melt-quenched amorphous Te0.52As0.34Sb0.14; r2SCAN with HSE06's shift (remark: a learned potential made the glass); refractive index at 1550 nm: 4.597
melt-quenched amorphous Se0.46Ge0.37Sb0.1Si0.07; HSE06 hybrid DFT (remark: a learned potential made the glass); theoretical bandgap without tail states: 1.74 eV
melt-quenched amorphous Ge0.44Se0.39Te0.17; r2SCAN+rVV10 (remark: a learned potential made the glass); density: 4.847 g cm⁻³; Young's modulus of elasticity: 24.2 GPa; average atomic coordination: 2.88; average nearest-neighbor bond length: 2.525 Å; formation energy per atom: -0.0841 eV atom⁻¹
melt-quenched amorphous Si0.78Ti0.22Ox; r2SCAN+rVV10 (remark: a learned potential made the glass); density: 2.462 g cm⁻³; Young's modulus of elasticity: 60.7 GPa; mean cationic coordination number ⟨CN⟩: 4.12; average nearest-neighbor bond length: 1.670 Å; formation energy per atom: -3.02 eV atom⁻¹
melt-quenched amorphous Se0.44Ge0.33S0.23; r2SCAN with HSE06's shift (remark: a learned potential made the glass; this method failed a lab check: Tauc gap, between like materials); theoretical Eg (Tauc): 1.59 eV
amorphous Hf59La22Al19 oxide; r2SCAN with HSE06's shift (remark: a learned potential made the glass); theoretical Eg (Tauc): 5.60 eV; refractive index at 633 nm: 1.998
melt-quenched amorphous silicon calcium oxynitride (Ca/(Si+Ca) = 0.23, N/(N+O) = 0.75); r2SCAN meta-GGA (remark: a learned potential made the glass); static relative permittivity: 10.0
melt-quenched amorphous In0.37Zn0.34Sn0.29Ox; r2SCAN+rVV10 (remark: a learned potential made the glass); density: 6.481 g cm⁻³; Young's modulus of elasticity: 115 GPa; mean cationic coordination number ⟨CN⟩: 5.29; average nearest-neighbor bond length: 2.088 Å; formation energy per atom: -1.72 eV atom⁻¹
melt-quenched amorphous silicon boron oxynitride (B/(Si+B) = 0.27, N/(N+O) = 0.49); r2SCAN with HSE06's shift (remark: a learned potential made the glass); theoretical Eg (Tauc): 5.18 eV; refractive index at 633 nm: 1.716
amorphous Zn31In24Sn23Ga22 oxide; r2SCAN meta-GGA (remark: a learned potential made the glass); static relative permittivity: 14.3
melt-quenched amorphous SiN (atomic ratio Si:N = 70:30, mass density 2.555 g cm⁻³); r2SCAN meta-GGA (remark: a learned potential made the glass); static relative permittivity: 13.1
melt-quenched amorphous zirconium hafnium oxynitride (Hf/(Zr+Hf) = 0.36, N/(N+O) = 0.08); r2SCAN with HSE06's shift (remark: a learned potential made the glass); theoretical Eg (Tauc): 4.19 eV; refractive index at 633 nm: 2.219
melt-quenched amorphous In0.56Sn0.3W0.14O1.86; r2SCAN+rVV10 (remark: a learned potential made the glass); density: 6.696 g cm⁻³; Young's modulus of elasticity: 97.7 GPa; mean cationic coordination number ⟨CN⟩: 5.58; average nearest-neighbor bond length: 2.084 Å; formation energy per atom: -1.86 eV atom⁻¹
melt-quenched amorphous La0.53Ti0.47O1.73; r2SCAN with HSE06's shift (remark: a learned potential made the glass); theoretical Eg (Tauc): 4.59 eV; refractive index at 633 nm: 2.146
a-Fe0.59B0.2Y0.14Ga0.07; r2SCAN meta-GGA (remark: a learned potential made the glass); density: 6.512 g cm⁻³; average atomic coordination: 11.5; average nearest-neighbor bond length: 2.621 Å; formation energy per atom: -0.0270 eV atom⁻¹
melt-quenched amorphous Zn0.41Sn0.4Zr0.19O1.59; r2SCAN with HSE06's shift (remark: a learned potential made the glass); refractive index at 633 nm: 2.064
amorphous Zn50Si30Ge20 oxide; r2SCAN meta-GGA (remark: a learned potential made the glass); static relative permittivity: 8.98
melt-quenched amorphous Si0.27Ta0.27Zr0.24La0.22O2.02; r2SCAN+rVV10 (remark: a learned potential made the glass); density: 5.585 g cm⁻³; Young's modulus of elasticity: 83.0 GPa; mean cationic coordination number ⟨CN⟩: 5.76; average nearest-neighbor bond length: 2.104 Å; formation energy per atom: -3.32 eV atom⁻¹
amorphous Co61B20P19; r2SCAN meta-GGA (remark: a learned potential made the glass); density: 7.461 g cm⁻³; average atomic coordination: 10.9; average nearest-neighbor bond length: 2.351 Å; formation energy per atom: -0.146 eV atom⁻¹
amorphous Zr42Hf32Si26 oxide; r2SCAN with HSE06's shift (remark: a learned potential made the glass); theoretical Eg (Tauc): 5.45 eV; refractive index at 633 nm: 1.982
melt-quenched amorphous Se0.48Te0.36As0.16; r2SCAN meta-GGA (remark: a learned potential made the glass); static relative permittivity: 16.8
melt-quenched amorphous Zn0.5Ga0.41Hf0.09O1.3; r2SCAN+rVV10 (remark: a learned potential made the glass); density: 5.976 g cm⁻³; Young's modulus of elasticity: 114 GPa; mean cationic coordination number ⟨CN⟩: 4.60; average nearest-neighbor bond length: 1.964 Å; formation energy per atom: -2.01 eV atom⁻¹
melt-quenched amorphous Zn0.55Al0.23Sn0.15Ga0.07O1.3; r2SCAN meta-GGA (remark: a learned potential made the glass); static relative permittivity: 12.0
amorphous Al91Hf9 oxynitride with 46% N; r2SCAN meta-GGA (remark: a learned potential made the glass); static relative permittivity: 9.98
amorphous B51Si27Al22 oxynitride with 34% N; r2SCAN+rVV10 (remark: a learned potential made the glass); density: 2.488 g cm⁻³; Young's modulus of elasticity: 109 GPa; mean cationic coordination number ⟨CN⟩: 3.58; average nearest-neighbor bond length: 1.601 Å; formation energy per atom: -2.14 eV atom⁻¹
melt-quenched amorphous zirconium magnesium hafnium oxynitride (Mg/(Zr+Mg+Hf) = 0.31, Hf/(Zr+Mg+Hf) = 0.25, N/(N+O) = 0.13); r2SCAN with HSE06's shift (remark: a learned potential made the glass); theoretical Eg (Tauc): 4.17 eV; refractive index at 633 nm: 2.141
melt-quenched amorphous Ti0.47Zn0.27Ta0.15Ge0.11O1.8; r2SCAN with HSE06's shift (remark: a learned potential made the glass); theoretical Eg (Tauc): 4.22 eV; refractive index at 633 nm: 2.187
melt-quenched amorphous Sn0.64In0.17Si0.1W0.09O2; r2SCAN meta-GGA (remark: a learned potential made the glass); static relative permittivity: 15.4
amorphous Al61B39 oxynitride with 23% N; r2SCAN meta-GGA (remark: a learned potential made the glass); static relative permittivity: 7.15
melt-quenched amorphous Al0.64Si0.26Mg0.1O1.58; r2SCAN with HSE06's shift (remark: a learned potential made the glass); theoretical Eg (Tauc): 5.78 eV; refractive index at 633 nm: 1.628
amorphous Ge37Se63; HSE06 hybrid DFT (remark: a learned potential made the glass); theoretical bandgap without tail states: 2.16 eV
melt-quenched amorphous Zr0.51Si0.35Hf0.14O2; r2SCAN with HSE06's shift (remark: a learned potential made the glass); theoretical Eg (Tauc): 5.40 eV; refractive index at 633 nm: 1.942